Calculated properties

1. FePtAs (space group P-62m, #189), -2.4% equibiaxial strain in (0001): DFT-PBE average DOS within approximately ±0.2 eV of the Fermi level 1.181 states/eV per atom, spin polarisation near the Fermi level -61.98 %, max. atomic spin moment ms 2.624 Bohr magnetons, energy difference ΔE with respect to the unstrained lattice 8.393 meV per atom, mean biaxial stress (tension positive) -2.911 GPa
2. RuCoAl2 (space group P4/mmm, #123): DFT-PBEsol average DOS within approximately ±0.2 eV of the Fermi level 0.551 states/eV per atom, average band velocity magnitude at EF 4.036 10⁵ m/s, Voigt–Reuss–Hill shear modulus 117.7 GPa, VRH-averaged elastic modulus E 296.1 GPa, stiffness matrix element C11 323.2 GPa, stiffness matrix element C12 134.9 GPa
3. L21 LuCu2In, +2.25% shear, axes [110] and [001]: DFT-PBE average DOS within approximately ±0.2 eV of the Fermi level 0.321 states/eV per atom, average band velocity magnitude at EF 7.208 10⁵ m/s
4. AgCuRu (space group P3m1, #156), fixed AgCuAl cell: DFT-PBEsol average DOS within approximately ±0.2 eV of the Fermi level 1.021 states/eV per atom, average band velocity magnitude at EF 3.526 10⁵ m/s, ħω_p (directional average) 5.815 eV, in-plane Drude plasma frequency 6.181 eV, intraband plasma frequency ωp (E ∥ c) 5.005 eV, (ρλ)_avg over directions 6.928 10⁻¹⁶ Ω m²
5. platinum dibismuthide (space group I4/mmm, #139): PBE+D3(BJ) average DOS within approximately ±0.2 eV of the Fermi level 0.437 states/eV per atom
6. BiAlPAs (space group Pmm2, #25): DFT-PBE (remark: doubtful) average DOS within approximately ±0.2 eV of the Fermi level 0.173 states/eV per atom
7. RuCo3Ge2Si2 (space group Cm), -3% biaxial strain in the (001) plane, other dimensions held: DFT-PBEsol average DOS within approximately ±0.2 eV of the Fermi level 0.528 states/eV per atom, energy difference ΔE with respect to the unstrained lattice 33.92 meV per atom, mean biaxial stress (tension positive) -15.37 GPa
8. AlB2-type NbB2 (space group P6/mmm), at 10 GPa: AM05 average DOS within approximately ±0.2 eV of the Fermi level 0.311 states/eV per atom, average band velocity magnitude at EF 8.729 10⁵ m/s
9. rock-salt titanium nitride (space group Fm-3m, #225), (001) plane strained biaxially by +3%, remaining dimensions unchanged: optB86b-vdW average DOS within approximately ±0.2 eV of the Fermi level 0.460 states/eV per atom, average band velocity magnitude at EF 6.564 10⁵ m/s, energy difference ΔE with respect to the unstrained lattice 34.60 meV per atom, mean biaxial stress (tension positive) 18.45 GPa
10. NbGe2Sb (space group R3m), on the lattice of VGe2Sb: PBE+SOC average DOS within approximately ±0.2 eV of the Fermi level 0.471 states/eV per atom, average band velocity magnitude at EF 3.667 10⁵ m/s
11. PbWSe4 (space group P2/m, #10), fixed SnWSe4 cell: DFT (LDA) average DOS within approximately ±0.2 eV of the Fermi level 0.373 states/eV per atom
12. MnP-type iron arsenide (space group Pnma, #62): SCAN (remark: doubtful) average DOS within approximately ±0.2 eV of the Fermi level 0.075 states/eV per atom
13. Y2AlCoO6 (space group P-6m2, #187), fixed Y2MnCoO6 cell: DFT (r2SCAN) average DOS within approximately ±0.2 eV of the Fermi level 0.216 states/eV per atom, spin polarisation near the Fermi level -99.99 %, max. atomic spin moment ms 2.843 Bohr magnetons
14. Ag2Cu2Al (space group Immm, #71), -2.4% equibiaxial strain in (100): DFT-PBE average DOS within approximately ±0.2 eV of the Fermi level 0.282 states/eV per atom, energy difference ΔE with respect to the unstrained lattice 7.608 meV per atom, mean biaxial stress (tension positive) -3.262 GPa
15. TaCuS2 (space group P63mc, #186), (0001) plane strained biaxially by +3%, remaining dimensions unchanged: DFT-PBE (remark: doubtful) average DOS within approximately ±0.2 eV of the Fermi level 0.042 states/eV per atom
16. CoNi2Si2 (space group I4/mmm, #139), under 3 GPa: DFT-PBE average DOS within approximately ±0.2 eV of the Fermi level 0.738 states/eV per atom, spin polarisation near the Fermi level -8.40 %, max. atomic spin moment ms 0.597 Bohr magnetons